crystal  symmetry  functional  cell volume per atom [Å3/atom]
MnBO3  P21/c  r²SCAN+U  9.1
Cs3AgCl4  C2  r²SCAN+rVV10  31.5
U4W2Co9B4  P6/mmm  DFT-r2SCAN  12.3
Pb2HfTiO6  R3m  DFT-HSE06  13.3
CsRbCr2F6  P4/m  r²SCAN+U  16.0
Ni2AlP2  I4/mmm  DFT-r2SCAN  13.0
LaRuCuGa3  P-6m2  DFT-r2SCAN  17.6
KGeON  Pca21  DFT-r2SCAN  15.2